When a Mg adatom on Co(0001) is calculated with RPBE, the nearest-neighbor Co distance at the saddle point of the minimum-barrier hop is 2.54 angstrom, the adatom z coordinate at the saddle point of the easiest hop, with the clean surface's topmost atom at z = 0 is 2.15 angstrom, the Bader charge in the transition state (TS) of the easiest hop is 1.02 e and the absolute Hirshfeld spin moment of the adatom at the saddle point of the easiest hop is 0.02 Bohr magnetons.